compound, system, theory, remark, result
amorphous In-Ga-Zn-O (In:Ga:Zn = 1:3:6), "O atom (bonded to 1 In, 1 Ga and 2 Zn; 2.59 Å from the defect) at an O vacancy holding one H (charge -1; as H on metal; the missing O was bonded to 1 Ga and 3 Zn; nearest metals Ga at 1.7 Å, Zn at 2.0 Å, Zn at 2.7 Å, Zn at 3.1 Å and Zn at 3.2 Å)", HSE06 on r2SCAN geometries, "such values missed their lab check; a learned potential made the glass; it may ionize in a larger cell; metals trap two of the electrons, and in HSE06 such forms are almost never as stable as charge +1; the sign means little, as η is near 1", quadrupole coupling C_Q of ¹⁷O -2.99 MHz
glassy InGaZnO4, "O atom (bonded to 1 In, 1 Ga and 1 Zn; 3.30 Å from the defect) at interstitial H (charge -1; as a hydroxyl; nearest metals Ga at 2.4 Å, Zn at 2.6 Å, In at 2.8 Å, Ga at 3.1 Å and Zn at 3.3 Å)", r²SCAN, "such values missed their lab check; a learned potential made the glass; metals trap two of the electrons, and in HSE06 such forms are almost never as stable as charge +1; includes a lasting rearrangement of the glass", quadrupole coupling C_Q of ¹⁷O -4.61 MHz; field-gradient asymmetry η 0.71